Computed values

| formula | space group | functional | result |
|---|---|---|---|
| chalcopyrite AgGaSe2 | I-42d | HSEsol | net magnetic moment 0.00 μB per atom |
| monoclinic lead lanthanum titanium oxide PbLa₂₄Ti₁₁O₆₀ | No. 6 | r2SCAN | formation energy -3.60 eV per atom |